First-principles data

formula  space group  functional  calculated Eg (direct) [eV]
monoclinic Zn3Cs2TeS3  Cm  HSE06  3.48